Simulation summary

Task: estimate the OFR2 result for tetragonal CaSbSc [No. 139].
Answer: electronic DOS in a window of about ±0.2 eV centered on the Fermi energy 1.083 states/eV per atom

Q: What does HSE12s give for the (11-20) facet of kotulskite (palladium monotelluride) [No. 194] (10.4 Å film)?
A: The computed bandgap is 0.0 eV.
Measurements on bulk PdTe (NiAs type, P63/mmc) find a band gap of 0 eV (a metal, no gap).

Task: estimate the SevenNet-0 (machine-learned potential) result for rhombohedral AlAs3Ga3Sb [No. 160].
Answer: C44 20.25 GPa, isotropic Poisson ratio (VRH) 0.312, empirically predicted hardness HV 3.531 GPa, polycrystalline P-wave velocity 4.217 km/s, S-wave velocity of the polycrystalline material 2.202 km/s and Debye temperature ΘD from the average sound velocity 250.6 K

Task: estimate the PET-MAD-S 1.6 (machine-learned potential) result for a neutral Na interstitial in NaInSb [P1] (36-atom cell, from the pure elements) (remark: doubtful).
Answer: E_f -0.6 eV

Q: What does DFT-PBEsol give for rhombohedral AmF2O2Rb [No. 166] (remark: doubtful)?
A: The electronic DOS in a window of about ±0.2 eV centered on the Fermi energy is 0.938 states/eV per atom and the spin polarization ratio near the Fermi energy is 100 %.

Task: estimate the DFT (r2SCAN) result for Sn substituting for Al in Ga3AlBAs5 [Imm2] (1 in 5).
Answer: length of lattice vector a 3.888 Å, unit-cell edge length b 3.900 Å, cell length c 27.84 Å, average distance from the impurity site to the 4 nearest atoms 2.581 Å and volume change per atom 1.177 %

Task: estimate the HSE12s result for a neutral C vacancy in Nb8CN3 [P-3m1] (48-atom cell).
Answer: electronic DOS in a window of about ±0.4 eV centered on the Fermi energy 0.412 states/eV per atom

Q: What does hybrid DFT (HSE06) give for the (100) surface of CaPtH4 [Immm] (9.6 Å film)?
A: The height difference between the highest and lowest nuclei in the film is 8.166 Å and the minimum atomic pair distance r_min is 1.634 Å.

Task: estimate the HSE12 result for a (10-11) film of Rb2HfCl6 (about 12 Å thick ({111} on the underlying cubic axes), with K for the outermost Rb) (remark: doubtful: the cells may differ in a second way, such as a distortion that only some of them made, so their differences needn't come from the stated change).
Answer: ionization potential (IP) 8.5 eV

Task: estimate the hybrid DFT (HSE06) result for a neutral Mo vacancy defect (Vac_Mo) (site 3 of 4) in tetragonal Mo3Ta [No. 123] (32-atom cell, Mo-rich) (remark: doubtful: it includes the strain energy of another functional's geometry).
Answer: E_f 4.8 eV

Q: What does DFT-PBEsol give for Ir substituting for Cu (site 2 of 2) in Cu2ZnGeTe4 [I-4] (1 in 8) (remark: doubtful)?
A: The substitutional energy is 1.4 eV.

Q: What does r²SCAN+D3(BJ) give for Se substituting for S (site 6 of 6) in HfZrTiS6 [P3m1] (1 in 24)?
A: The computed largest spacing between adjacent energy levels near the Fermi level is 0.693 eV and the computed HOMO-LUMO gap is 0.693 eV.

Q: What does DFT (r2SCAN) give for monoclinic AgMoO6Sr2 [No. 12]?
A: The electronic DOS in a window of about ±0.4 eV centered on the Fermi energy is 0.213 states/eV per atom.

Q: What does M06-SX give for a neutral Se interstitial (Se_i) in monoclinic CdHg5Se2Te4 [No. 8] (36-atom cell)?
A: The computed largest spacing between adjacent energy levels near the Fermi level is 0.553 eV and the computed HOMO-LUMO gap is 0.553 eV.

Q: What does hybrid DFT (HSE06) give for TaNbW4 [P-1]?
A: The volume per atom is 16 Å3/atom.

Task: estimate the DFT-PBEsol result for the (110) facet of cubic AlFeMnMo [No. 216] (6.1 Å film).
Answer: net spin moment 0.5 μ_B/atom